{"compound": "2H-CuInO2", "space_group": "P63/mmc, #194", "system": "-1% biaxial strain in the (0001) plane", "method": "DFT (PBEsol)", "lowest ω_opt(Γ) (< 0 if imaginary) [cm⁻¹]": 36.32}
{"compound": "Na3AgO", "space_group": "Pm-3m, #221", "method": "DFT (PBEsol)", "lowest ω_opt(Γ) (< 0 if imaginary) [cm⁻¹]": 86.51, "linear birefringence (e-ray index minus o-ray index)": 0.000}
{"compound": "alpha-BeCl2", "system": "+1% biaxial strain in the (100) plane", "method": "r2SCAN+D3(BJ)", "lowest ω_opt(Γ) (< 0 if imaginary) [cm⁻¹]": 76.28}
{"compound": "HfTiO4", "space_group": "P-4m2", "system": "on the lattice of HfZrO4", "method": "MACE-MPA-0 (machine-learned potential)", "lowest ω_opt(Γ) (< 0 if imaginary) [cm⁻¹]": -158.1}
{"compound": "RuNiSi2", "space_group": "P21, #4", "system": "-2% uniaxial strain along [001]", "method": "DFT (PBEsol)", "lowest ω_opt(Γ) (< 0 if imaginary) [cm⁻¹]": 141.2}
{"compound": "GeSiO4", "space_group": "Pmn21, #31", "method": "rigid-ion Morse (force field)", "lowest ω_opt(Γ) (< 0 if imaginary) [cm⁻¹]": 154.1}
{"compound": "BaPbZr2S6", "space_group": "P4/mmm, #123", "method": "MACE-MPA-0 (machine-learned potential)", "lowest ω_opt(Γ) (< 0 if imaginary) [cm⁻¹]": -92.55}
{"compound": "TaWMoNi", "space_group": "F-43m, #216", "method": "MACE-MPA-0 (machine-learned potential)", "lowest ω_opt(Γ) (< 0 if imaginary) [cm⁻¹]": 108.3}
{"compound": "zinc-blende SiGe", "space_group": "F-43m", "system": "-1% uniaxial strain along [111]", "method": "DFT (PBEsol)", "lowest ω_opt(Γ) (< 0 if imaginary) [cm⁻¹]": 411.1}
{"compound": "GeSi2", "space_group": "P-3m1, #164", "system": "+1% biaxial strain in the (0001) plane", "method": "Tersoff (force field)", "lowest ω_opt(Γ) (< 0 if imaginary) [cm⁻¹]": 110.8}
{"compound": "PbSi4Ge5", "space_group": "I-4m2, #119", "method": "SevenNet-0 (machine-learned potential)", "lowest ω_opt(Γ) (< 0 if imaginary) [cm⁻¹]": 27.10}
{"compound": "graphite (C)", "space_group": "P63/mmc", "method": "optB88-vdW", "lowest ω_opt(Γ) (< 0 if imaginary) [cm⁻¹]": 48.18}
{"compound": "CsI", "space_group": "Fm-3m", "system": "+3% biaxial strain in the (001) plane", "method": "PBE+D3(BJ)", "lowest ω_opt(Γ) (< 0 if imaginary) [cm⁻¹]": 48.71}
{"compound": "HfZrSe4", "space_group": "P-4m2, #115", "system": "at 1 GPa", "method": "DFT (PBEsol)", "lowest ω_opt(Γ) (< 0 if imaginary) [cm⁻¹]": -44.94}
{"compound": "B4 MgO", "system": "-0.8% uniaxial strain along [1-100]", "method": "rigid-ion Morse (force field)", "lowest ω_opt(Γ) (< 0 if imaginary) [cm⁻¹]": 155.1}
{"compound": "Sc2Ga3Al3N8", "space_group": "Pm, #6", "method": "PET-OMAD-S (machine-learned potential)", "lowest ω_opt(Γ) (< 0 if imaginary) [cm⁻¹]": 96.33}
{"compound": "wurtzite MgTe", "space_group": "P63mc", "method": "DFT (PBE)", "lowest ω_opt(Γ) (< 0 if imaginary) [cm⁻¹]": 39.43}
{"compound": "Ga3ScO6", "space_group": "R3, #146", "method": "GFN1-xTB (tight binding)", "lowest ω_opt(Γ) (< 0 if imaginary) [cm⁻¹]": 111.1}
{"compound": "TlPbI3", "space_group": "Pm-3m", "method": "DFT (PBE)", "lowest ω_opt(Γ) (< 0 if imaginary) [cm⁻¹]": -38.21}
{"compound": "La2FeSnS6", "space_group": "Fm-3m, #225", "method": "MACE-MPA-0 (machine-learned potential)", "lowest ω_opt(Γ) (< 0 if imaginary) [cm⁻¹]": -166.4}
{"compound": "Mn3Fe3Ni2", "space_group": "P4mm", "method": "MEAM (force field)", "lowest ω_opt(Γ) (< 0 if imaginary) [cm⁻¹]": 99.83}
{"compound": "ZrTiN2", "space_group": "P4/mmm, #123", "system": "+1.5% uniaxial strain along [001]", "method": "PET-MAD-S 1.6 (machine-learned potential)", "lowest ω_opt(Γ) (< 0 if imaginary) [cm⁻¹]": 189.4}
{"compound": "FeSi-type RuSi", "space_group": "P213", "system": "-3% uniaxial strain along [111]", "method": "PET-OMat-S (machine-learned potential)", "lowest ω_opt(Γ) (< 0 if imaginary) [cm⁻¹]": 125.7}
{"compound": "1T-HfSe2", "space_group": "P-3m1, #164", "system": "+0.75% biaxial strain in the (0001) plane", "method": "DFT (LDA)", "lowest ω_opt(Γ) (< 0 if imaginary) [cm⁻¹]": 97.63}
{"compound": "tetragonal BiOCl", "space_group": "P4/nmm", "system": "+4.5% uniaxial strain along [110], other dimensions held", "method": "MACE-MPA-0+D3(BJ) (machine-learned potential)", "lowest ω_opt(Γ) (< 0 if imaginary) [cm⁻¹]": 34.73}
{"compound": "tetragonal WSi2", "system": "-2% uniaxial strain along [100]", "method": "rev-vdW-DF2", "lowest ω_opt(Γ) (< 0 if imaginary) [cm⁻¹]": 259.3}
{"compound": "In2GaPSb2", "space_group": "P3m1", "method": "DFT (PBE)", "lowest ω_opt(Γ) (< 0 if imaginary) [cm⁻¹]": 34.98}
{"compound": "GaS", "system": "isolated sheet, +1% uniaxial strain in its plane, at right angles to a shortest lattice vector, other dimensions held", "method": "PET-MAD-S 1.6 (machine-learned potential)", "lowest ω_opt(Γ) (< 0 if imaginary) [cm⁻¹]": 69.03}
{"compound": "TiSi", "space_group": "P4/nmm, #129", "method": "DFT (r2SCAN)", "lowest ω_opt(Γ) (< 0 if imaginary) [cm⁻¹]": -107.3}
{"compound": "MoReS4", "system": "isolated sheet", "method": "DFT (PBEsol)", "lowest ω_opt(Γ) (< 0 if imaginary) [cm⁻¹]": 114.9}
{"compound": "CoCu3", "space_group": "P-6m2", "method": "EAM (force field)", "lowest ω_opt(Γ) (< 0 if imaginary) [cm⁻¹]": 72.20}
{"compound": "zinc blende HgSe", "system": "+2.4% biaxial strain in the (111) plane", "method": "DFT (r2SCAN)", "lowest ω_opt(Γ) (< 0 if imaginary) [cm⁻¹]": 105.0}